Relaxed structures from a DFT study of TaF5 adsorbed on Si-terminated TaSi2(10-12) precovered with 13.8 H per nm²

They can include metastable forms and reference structures, such as a clean host or a free molecule. Learned potentials proposed many of the starting structures, and made any amorphous part.

A slab (F5H21Si60Ta28), relaxed in rev-vdW-DF2 with the first 45 atoms held:
114
Lattice="14.3049 0 0 -4.6427 10.6756 0 0 0 25" pbc="T T F"
Si 10.787 1.638 6
Si 6.519 2.264 6.038
Si -0.298 5.197 6
Si 9.74 5.822 6.038
Si 2.923 8.755 6
Si -1.344 9.381 6.038
Si 13.721 0.529 6.488
Si 2.636 4.087 6.488
Si 5.857 7.646 6.488
Ta 8.317 0.564 6.88
Si 4.068 1.101 6.86
Ta 11.538 4.123 6.88
Si 7.289 4.66 6.86
Ta 0.454 7.681 6.88
Si 10.509 8.218 6.86
Ta 0.257 3.004 7.31
Ta 3.478 6.563 7.31
Ta 6.698 10.121 7.31
Ta 1.67 0.107 7.74
Ta 4.891 3.665 7.74
Ta 8.112 7.224 7.74
Si 9.069 3.049 7.759
Si -2.015 6.607 7.759
Si 1.205 10.166 7.759
Si 12.182 1.921 8.132
Si 1.098 5.48 8.132
Si 4.319 9.038 8.132
Si 6.761 2.045 8.581
Si 2.493 2.671 8.62
Si 9.981 5.604 8.581
Si 5.714 6.229 8.62
Si -1.103 9.162 8.581
Si 8.935 9.788 8.62
Si 9.695 0.936 9.069
Si -1.389 4.494 9.069
Si 1.831 8.053 9.069
Si 0.042 1.508 9.442
Si 3.263 5.067 9.442
Si 6.483 8.625 9.442
Ta 4.291 0.971 9.461
Ta 7.512 4.53 9.461
Ta 10.733 8.088 9.461
Ta 10.536 3.411 9.891
Ta -0.548 6.97 9.891
Ta 2.672 10.528 9.891
Ta 11.944 0.519 10.301
Si 5.044 3.489 10.325
Ta 0.87 4.062 10.296
Si 8.264 6.987 10.328
Ta 4.084 7.636 10.314
Si -2.812 10.596 10.312
Si 8.195 2.285 10.728
Si 11.405 5.84 10.661
Si 0.305 9.405 10.681
Si 12.77 3.074 11.152
Si 1.69 6.623 11.159
Si 9.199 9.618 11.159
Si 4.923 10.173 11.206
Si 5.928 6.064 11.317
Si 2.714 2.494 11.457
Si 8.957 4.884 11.614
Si -2.173 8.459 11.634
Si 5.667 1.367 11.691
Ta 0.29 1.427 11.983
Ta 3.479 5.003 12.048
Ta 6.823 8.548 12.008
Si 10.378 1.894 12.112
Si -0.699 5.423 12.098
Si 2.506 8.999 12.06
Ta 6.629 3.764 12.377
Ta 3.35 0.159 12.464
Ta 9.729 7.401 12.501
Ta 11.204 4.434 12.836
Si 12.195 0.424 12.909
Ta 7.931 0.837 12.911
Ta 0.074 7.948 12.87
Si 1.017 3.867 12.951
Si 4.171 7.434 12.974
H 8.279 8.439 13.312
Si -3.699 9.963 13.295
Si 4.336 3.003 13.434
Si 7.271 6.197 13.423
Si -2.27 6.744 13.499
Si 0.969 10.296 13.505
Si 12.988 2.724 13.782
H 3.844 4.638 13.809
Si 1.744 6.126 13.799
H 8.857 6.381 13.915
Si 5.223 9.364 13.902
H -2.132 9.986 13.947
H 4.275 0.474 14.135
Si 8.44 3.356 14.125
H 5.917 3.498 14.081
H 10.696 7.624 14.138
H 9.991 3.826 14.251
H 4.203 10.566 14.28
H 6.665 0.46 14.441
H 8.757 1.765 14.382
H 11.815 5.353 14.45
H -1.169 7.486 14.426
H 0.849 8.872 14.417
H -4.281 9.934 14.733
H 3.901 2.633 14.814
H 6.699 6.511 14.778
H -0.983 2.435 15.223
H 2.076 5.885 15.253
H 5.563 9.232 15.36
H 8.248 3.625 15.593
F 9.202 8.203 16.369
F -2.597 8.938 16.437
F 13.069 0.026 16.506
F 1.301 0.786 16.509
Ta -4.233 9.824 16.812
F -4.235 9.748 18.669

A slab (F5H21Si60Ta28), relaxed in rev-vdW-DF2 with the first 45 atoms held:
114
Lattice="14.3049 0 0 -4.6427 10.6756 0 0 0 25" pbc="T T F"
Si 10.787 1.638 6
Si 6.519 2.264 6.038
Si -0.298 5.197 6
Si 9.74 5.822 6.038
Si 2.923 8.755 6
Si -1.344 9.381 6.038
Si 13.721 0.529 6.488
Si 2.636 4.087 6.488
Si 5.857 7.646 6.488
Ta 8.317 0.564 6.88
Si 4.068 1.101 6.86
Ta 11.538 4.123 6.88
Si 7.289 4.66 6.86
Ta 0.454 7.681 6.88
Si 10.509 8.218 6.86
Ta 0.257 3.004 7.31
Ta 3.478 6.563 7.31
Ta 6.698 10.121 7.31
Ta 1.67 0.107 7.74
Ta 4.891 3.665 7.74
Ta 8.112 7.224 7.74
Si 9.069 3.049 7.759
Si -2.015 6.607 7.759
Si 1.205 10.166 7.759
Si 12.182 1.921 8.132
Si 1.098 5.48 8.132
Si 4.319 9.038 8.132
Si 6.761 2.045 8.581
Si 2.493 2.671 8.62
Si 9.981 5.604 8.581
Si 5.714 6.229 8.62
Si -1.103 9.162 8.581
Si 8.935 9.788 8.62
Si 9.695 0.936 9.069
Si -1.389 4.494 9.069
Si 1.831 8.053 9.069
Si 0.042 1.508 9.442
Si 3.263 5.067 9.442
Si 6.483 8.625 9.442
Ta 4.291 0.971 9.461
Ta 7.512 4.53 9.461
Ta 10.733 8.088 9.461
Ta 10.536 3.411 9.891
Ta -0.548 6.97 9.891
Ta 2.672 10.528 9.891
Ta 11.948 0.503 10.301
Si 5.048 3.487 10.325
Ta 0.876 4.065 10.309
Si 8.256 6.995 10.331
Ta 4.085 7.638 10.298
Si -2.815 10.611 10.321
Si 8.19 2.288 10.707
Si 11.401 5.837 10.664
Si 0.318 9.403 10.678
Si 1.707 6.632 11.135
Si 12.777 3.062 11.153
Si 9.211 9.613 11.217
Si 4.933 10.167 11.157
Si 5.925 6.051 11.319
Si 2.715 2.498 11.486
Si 8.953 4.886 11.62
Si 5.67 1.365 11.678
Si -2.2 8.462 11.658
Ta 0.259 1.421 12.048
Ta 6.795 8.517 12.018
Si 10.354 1.908 12.09
Ta 3.487 5.006 12.052
Si -0.711 5.435 12.087
Si 2.55 8.977 12.099
Ta 3.392 0.145 12.43
Ta 6.63 3.756 12.377
Ta 9.718 7.347 12.503
Ta 11.203 4.414 12.836
Si 12.095 0.42 12.928
Ta 7.94 0.847 12.876
Si 4.353 7.51 12.941
Ta 0.071 7.962 12.874
Si 0.998 3.929 12.96
H 8.277 8.414 13.309
Si 7.288 6.141 13.429
Si -3.725 10.015 13.416
Si 4.353 3.011 13.452
Si -2.277 6.737 13.506
Si 1.003 10.294 13.498
Si 1.803 6.2 13.707
H 0.763 1.097 13.774
Si 13.048 2.8 13.812
H 3.845 4.642 13.819
Si 5.185 9.86 13.774
H 8.878 6.35 13.927
H -2.153 10.173 13.976
H 4.299 0.494 14.09
Si 8.469 3.243 14.108
H 5.927 3.559 14.089
H 10.678 7.579 14.155
H 9.998 3.798 14.251
H 8.852 1.603 14.371
H 11.827 5.341 14.442
H -1.191 7.524 14.422
H 0.854 8.868 14.414
H 6.713 0.407 14.451
H 3.931 2.634 14.831
H 6.74 6.491 14.783
H -4.212 9.801 14.816
H 2.211 5.961 15.198
H 5.513 9.571 15.218
H -0.963 2.48 15.256
H 8.268 3.5 15.576
F 1.728 3.646 16.213
F -0.153 5.468 16.207
Ta 1.541 5.332 17.061
F 3.414 5.368 17.271
F 1.511 7.21 17.251
F 1.016 4.801 18.763

A slab (F5H21Si60Ta28), relaxed in rev-vdW-DF2 with the first 45 atoms held:
114
Lattice="14.3049 0 0 -4.6427 10.6756 0 0 0 25" pbc="T T F"
Si 10.787 1.638 6
Si 6.519 2.264 6.038
Si -0.298 5.197 6
Si 9.74 5.822 6.038
Si 2.923 8.755 6
Si -1.344 9.381 6.038
Si 13.721 0.529 6.488
Si 2.636 4.087 6.488
Si 5.857 7.646 6.488
Ta 8.317 0.564 6.88
Si 4.068 1.101 6.86
Ta 11.538 4.123 6.88
Si 7.289 4.66 6.86
Ta 0.454 7.681 6.88
Si 10.509 8.218 6.86
Ta 0.257 3.004 7.31
Ta 3.478 6.563 7.31
Ta 6.698 10.121 7.31
Ta 1.67 0.107 7.74
Ta 4.891 3.665 7.74
Ta 8.112 7.224 7.74
Si 9.069 3.049 7.759
Si -2.015 6.607 7.759
Si 1.205 10.166 7.759
Si 12.182 1.921 8.132
Si 1.098 5.48 8.132
Si 4.319 9.038 8.132
Si 6.761 2.045 8.581
Si 2.493 2.671 8.62
Si 9.981 5.604 8.581
Si 5.714 6.229 8.62
Si -1.103 9.162 8.581
Si 8.935 9.788 8.62
Si 9.695 0.936 9.069
Si -1.389 4.494 9.069
Si 1.831 8.053 9.069
Si 0.042 1.508 9.442
Si 3.263 5.067 9.442
Si 6.483 8.625 9.442
Ta 4.291 0.971 9.461
Ta 7.512 4.53 9.461
Ta 10.733 8.088 9.461
Ta 10.536 3.411 9.891
Ta -0.548 6.97 9.891
Ta 2.672 10.528 9.891
Ta 11.947 0.516 10.305
Si 5.054 3.492 10.32
Ta 0.862 4.061 10.306
Si 8.256 7.038 10.331
Ta 4.082 7.611 10.28
Si -2.823 10.552 10.324
Si 8.172 2.297 10.664
Si 11.404 5.847 10.707
Si 0.319 9.393 10.662
Si 1.695 6.62 11.148
Si 2.776 2.493 11.211
Si 12.794 3.059 11.155
Si 4.923 10.193 11.233
Si 9.167 9.592 11.259
Si 5.945 6.05 11.448
Si -2.128 8.447 11.617
Si 5.637 1.351 11.657
Si 8.907 4.916 11.677
Ta 0.372 1.406 12.009
Si 10.379 1.858 12.095
Ta 3.474 4.976 12.051
Si -0.745 5.48 12.079
Ta 6.725 8.557 12.059
Si 2.54 9.001 12.104
Ta 6.628 3.712 12.435
Ta 9.845 7.316 12.377
Ta 3.262 0.225 12.502
Ta 7.875 0.87 12.849
Ta 0.122 7.965 12.837
Si 12.334 0.622 12.906
Si 1.001 3.987 12.927
Ta 11.174 4.411 12.883
Si 4.228 7.352 12.912
H 1.839 1.309 13.311
Si 4.169 2.9 13.408
Si 7.576 6.512 13.443
Si -3.809 9.704 13.415
Si 8.869 3.164 13.526
H 7.399 9.837 13.509
Si 0.922 10.294 13.498
Si 4.727 9.52 13.719
Si -1.145 2.887 13.825
H 3.953 4.619 13.78
Si 1.85 6.256 13.818
H 6.901 8.042 13.817
H -2.23 9.913 13.93
H 5.738 3.061 13.983
H 7.531 4.053 14.103
Si -2.623 6.823 14.111
H 9.134 7.106 14.084
H 4.214 0.437 14.158
H -1.096 7.393 14.253
H 6.63 0.444 14.406
H 8.704 1.756 14.415
H -2.248 5.188 14.384
H 0.748 8.901 14.441
H 9.952 3.946 14.46
H 3.681 2.647 14.801
H 7.179 6.149 14.835
H 9.927 10.059 14.76
H -0.826 2.529 15.254
H 2.202 5.981 15.259
H -2.818 7.079 15.579
F 6.905 9.479 16.11
F 5.089 7.543 16.185
F 9.671 0.624 16.499
F 3.169 9.386 16.458
Ta 5.066 9.404 16.583
F 5.241 9.227 18.438

A slab (F5H21Si60Ta28), relaxed in rev-vdW-DF2 with the first 45 atoms held:
114
Lattice="14.3049 0 0 -4.6427 10.6756 0 0 0 25" pbc="T T F"
Si 10.787 1.638 6
Si 6.519 2.264 6.038
Si -0.298 5.197 6
Si 9.74 5.822 6.038
Si 2.923 8.755 6
Si -1.344 9.381 6.038
Si 13.721 0.529 6.488
Si 2.636 4.087 6.488
Si 5.857 7.646 6.488
Ta 8.317 0.564 6.88
Si 4.068 1.101 6.86
Ta 11.538 4.123 6.88
Si 7.289 4.66 6.86
Ta 0.454 7.681 6.88
Si 10.509 8.218 6.86
Ta 0.257 3.004 7.31
Ta 3.478 6.563 7.31
Ta 6.698 10.121 7.31
Ta 1.67 0.107 7.74
Ta 4.891 3.665 7.74
Ta 8.112 7.224 7.74
Si 9.069 3.049 7.759
Si -2.015 6.607 7.759
Si 1.205 10.166 7.759
Si 12.182 1.921 8.132
Si 1.098 5.48 8.132
Si 4.319 9.038 8.132
Si 6.761 2.045 8.581
Si 2.493 2.671 8.62
Si 9.981 5.604 8.581
Si 5.714 6.229 8.62
Si -1.103 9.162 8.581
Si 8.935 9.788 8.62
Si 9.695 0.936 9.069
Si -1.389 4.494 9.069
Si 1.831 8.053 9.069
Si 0.042 1.508 9.442
Si 3.263 5.067 9.442
Si 6.483 8.625 9.442
Ta 4.291 0.971 9.461
Ta 7.512 4.53 9.461
Ta 10.733 8.088 9.461
Ta 10.536 3.411 9.891
Ta -0.548 6.97 9.891
Ta 2.672 10.528 9.891
Ta 11.95 0.506 10.305
Si 5.046 3.486 10.325
Ta 0.877 4.069 10.312
Si 8.257 6.993 10.329
Ta 4.083 7.637 10.297
Si -2.817 10.611 10.322
Si 8.19 2.287 10.708
Si 11.403 5.835 10.666
Si 0.317 9.405 10.675
Si 1.704 6.631 11.148
Si 4.934 10.164 11.13
Si 12.78 3.071 11.157
Si 9.208 9.609 11.218
Si 5.919 6.044 11.32
Si 2.712 2.49 11.476
Si 8.952 4.883 11.623
Si 5.668 1.36 11.675
Si -2.202 8.463 11.658
Ta 0.254 1.416 12.045
Ta 3.48 4.997 12.045
Ta 6.784 8.506 12.02
Si 10.356 1.915 12.092
Si -0.703 5.439 12.098
Si 2.542 8.987 12.093
Ta 3.392 0.142 12.434
Ta 6.629 3.749 12.377
Ta 9.71 7.347 12.507
Ta 11.205 4.417 12.841
Si 12.111 0.449 12.935
Ta 7.94 0.851 12.875
Si 4.316 7.525 12.944
Ta 0.076 7.969 12.872
Si 1.041 3.989 12.963
H 8.261 8.405 13.319
Si 4.34 3.008 13.446
Si 7.289 6.137 13.427
Si -3.73 10.02 13.418
Si -2.277 6.745 13.494
Si 1.005 10.301 13.506
Si 5.227 9.932 13.691
H 0.776 1.12 13.771
Si -1.156 2.895 13.816
H 3.877 4.66 13.806
Si 1.985 6.374 13.797
H 8.878 6.35 13.931
H -2.155 10.172 13.978
H 4.295 0.51 14.089
Si 8.466 3.248 14.118
H 5.917 3.532 14.086
H 10.679 7.581 14.153
H 9.994 3.809 14.256
H 6.702 0.439 14.445
H 8.844 1.616 14.374
H 11.837 5.35 14.44
H -1.187 7.52 14.422
H 0.875 8.861 14.407
H 3.905 2.655 14.83
H 6.743 6.479 14.781
H -4.213 9.807 14.819
H 2.276 6.088 15.248
H 5.569 9.571 15.176
H -0.87 2.573 15.263
H 8.26 3.506 15.583
F 3.109 9.273 16.153
F 4.942 7.44 16.414
F 9.425 0.419 17.03
Ta 4.774 9.206 17.073
F 6.634 9.226 17.381
F 4.168 8.888 18.8

A slab (F5H21Si60Ta28), relaxed in rev-vdW-DF2 with the first 45 atoms held:
114
Lattice="14.3049 0 0 -4.6427 10.6756 0 0 0 25" pbc="T T F"
Si 10.787 1.638 6
Si 6.519 2.264 6.038
Si -0.298 5.197 6
Si 9.74 5.822 6.038
Si 2.923 8.755 6
Si -1.344 9.381 6.038
Si 13.721 0.529 6.488
Si 2.636 4.087 6.488
Si 5.857 7.646 6.488
Ta 8.317 0.564 6.88
Si 4.068 1.101 6.86
Ta 11.538 4.123 6.88
Si 7.289 4.66 6.86
Ta 0.454 7.681 6.88
Si 10.509 8.218 6.86
Ta 0.257 3.004 7.31
Ta 3.478 6.563 7.31
Ta 6.698 10.121 7.31
Ta 1.67 0.107 7.74
Ta 4.891 3.665 7.74
Ta 8.112 7.224 7.74
Si 9.069 3.049 7.759
Si -2.015 6.607 7.759
Si 1.205 10.166 7.759
Si 12.182 1.921 8.132
Si 1.098 5.48 8.132
Si 4.319 9.038 8.132
Si 6.761 2.045 8.581
Si 2.493 2.671 8.62
Si 9.981 5.604 8.581
Si 5.714 6.229 8.62
Si -1.103 9.162 8.581
Si 8.935 9.788 8.62
Si 9.695 0.936 9.069
Si -1.389 4.494 9.069
Si 1.831 8.053 9.069
Si 0.042 1.508 9.442
Si 3.263 5.067 9.442
Si 6.483 8.625 9.442
Ta 4.291 0.971 9.461
Ta 7.512 4.53 9.461
Ta 10.733 8.088 9.461
Ta 10.536 3.411 9.891
Ta -0.548 6.97 9.891
Ta 2.672 10.528 9.891
Ta 11.953 0.515 10.307
Si 5.053 3.492 10.32
Ta 0.856 4.046 10.285
Si 8.256 7.038 10.33
Ta 4.082 7.629 10.303
Si -2.824 10.554 10.325
Si 8.172 2.291 10.674
Si 11.405 5.85 10.714
Si 0.315 9.406 10.653
Si 2.785 2.49 11.207
Si 12.797 3.061 11.157
Si 1.683 6.61 11.188
Si 4.932 10.198 11.19
Si 9.169 9.59 11.268
Si 5.937 6.053 11.436
Si -2.147 8.443 11.601
Si 5.667 1.353 11.662
Si 8.907 4.914 11.676
Ta 0.369 1.411 12.009
Ta 3.482 4.97 12.046
Si 10.379 1.852 12.087
Si -0.716 5.484 12.11
Ta 6.719 8.567 12.066
Si 2.491 8.99 12.075
Ta 6.624 3.718 12.437
Ta 9.834 7.316 12.382
Ta 3.294 0.224 12.483
Ta 0.066 7.991 12.825
Si 12.331 0.624 12.901
Ta 7.915 0.835 12.866
Si 1.01 3.886 12.909
Ta 11.174 4.408 12.885
Si 4.21 7.376 12.928
H 1.854 1.296 13.287
Si 4.154 2.891 13.419
Si 7.556 6.494 13.421
Si -3.788 9.707 13.41
Si 8.872 3.155 13.507
H 7.383 9.835 13.51
Si 0.931 10.3 13.508
Si 1.713 6.141 13.682
Si -1.189 2.859 13.839
H 3.942 4.605 13.781
H 6.903 8.052 13.816
Si 4.739 9.505 13.805
H -2.203 9.908 13.912
H 5.722 3.081 13.985
H 7.534 4.029 14.103
Si -2.666 6.822 14.139
H 9.115 7.08 14.084
H 4.225 0.458 14.151
H -1.18 7.478 14.239
H 6.666 0.397 14.426
H 8.729 1.71 14.412
H -2.248 5.195 14.383
H 0.708 8.936 14.444
H 9.948 3.93 14.458
H 3.673 2.644 14.812
H 7.139 6.151 14.816
H -4.349 10.08 14.755
H 5.192 9.369 15.238
H -0.832 2.515 15.261
H -2.855 7.055 15.61
F 1.74 4.033 16.152
F 3.649 5.872 16.197
F -0.092 5.935 16.356
F 1.833 7.78 16.537
Ta 1.791 5.884 16.589
F 1.88 5.678 18.445

A slab (F5H21Si60Ta28), relaxed in rev-vdW-DF2 with the first 45 atoms held:
114
Lattice="14.3049 0 0 -4.6427 10.6756 0 0 0 25" pbc="T T F"
Si 10.787 1.638 6
Si 6.519 2.264 6.038
Si -0.298 5.197 6
Si 9.74 5.822 6.038
Si 2.923 8.755 6
Si -1.344 9.381 6.038
Si 13.721 0.529 6.488
Si 2.636 4.087 6.488
Si 5.857 7.646 6.488
Ta 8.317 0.564 6.88
Si 4.068 1.101 6.86
Ta 11.538 4.123 6.88
Si 7.289 4.66 6.86
Ta 0.454 7.681 6.88
Si 10.509 8.218 6.86
Ta 0.257 3.004 7.31
Ta 3.478 6.563 7.31
Ta 6.698 10.121 7.31
Ta 1.67 0.107 7.74
Ta 4.891 3.665 7.74
Ta 8.112 7.224 7.74
Si 9.069 3.049 7.759
Si -2.015 6.607 7.759
Si 1.205 10.166 7.759
Si 12.182 1.921 8.132
Si 1.098 5.48 8.132
Si 4.319 9.038 8.132
Si 6.761 2.045 8.581
Si 2.493 2.671 8.62
Si 9.981 5.604 8.581
Si 5.714 6.229 8.62
Si -1.103 9.162 8.581
Si 8.935 9.788 8.62
Si 9.695 0.936 9.069
Si -1.389 4.494 9.069
Si 1.831 8.053 9.069
Si 0.042 1.508 9.442
Si 3.263 5.067 9.442
Si 6.483 8.625 9.442
Ta 4.291 0.971 9.461
Ta 7.512 4.53 9.461
Ta 10.733 8.088 9.461
Ta 10.536 3.411 9.891
Ta -0.548 6.97 9.891
Ta 2.672 10.528 9.891
Ta 11.949 0.507 10.302
Si 5.045 3.482 10.328
Ta 0.877 4.069 10.312
Si 8.256 6.994 10.326
Ta 4.081 7.64 10.295
Si -2.818 10.61 10.322
Si 8.189 2.291 10.706
Si 11.407 5.833 10.668
Si 0.318 9.404 10.676
Si 1.705 6.632 11.147
Si 12.78 3.07 11.157
Si 9.205 9.607 11.218
Si 4.936 10.166 11.155
Si 5.903 6.035 11.291
Si 2.711 2.489 11.478
Si 8.959 4.884 11.613
Si 5.666 1.363 11.674
Si -2.205 8.462 11.658
Ta 0.25 1.413 12.046
Ta 3.478 4.994 12.046
Ta 6.781 8.496 12.023
Si 10.354 1.913 12.087
Si -0.704 5.438 12.1
Si 2.549 8.982 12.101
Ta 3.39 0.142 12.435
Ta 6.634 3.752 12.387
Ta 9.702 7.347 12.518
Ta 11.206 4.414 12.844
Si 12.108 0.446 12.93
Ta 7.938 0.85 12.868
Si 4.335 7.529 12.941
Ta 0.074 7.967 12.874
Si 1.045 3.99 12.963
Si 7.343 6.118 13.349
H 8.269 8.431 13.322
Si -3.732 10.025 13.426
Si 4.335 3.012 13.455
Si -2.278 6.743 13.497
Si 1.005 10.302 13.495
H 0.769 1.123 13.773
Si -1.142 2.907 13.816
H 3.885 4.668 13.807
Si 2.009 6.392 13.793
Si 5.274 9.976 13.767
H 8.882 6.36 13.963
H -2.157 10.18 13.982
H 4.299 0.514 14.087
Si 8.467 3.226 14.13
H 5.903 3.517 14.088
H 10.685 7.589 14.153
H 9.985 3.812 14.26
H 6.713 0.417 14.449
H 8.873 1.581 14.35
H 11.833 5.352 14.446
H -1.189 7.522 14.423
H 0.877 8.863 14.406
H 6.742 6.506 14.726
H 3.892 2.659 14.836
H -4.213 9.807 14.827
H 2.295 6.106 15.245
H 5.535 9.667 15.213
H -0.855 2.583 15.263
H 8.271 3.418 15.602
F 5.037 7.283 16.349
F 7.48 8.287 16.363
F 6.047 4.869 16.547
F 8.475 5.88 16.595
Ta 6.742 6.607 16.818
F 6.656 6.742 18.668
